Li4Ti3Mn5O16 in Cm | r²SCAN | largest on-site spin moment 4.260 Bohr magnetons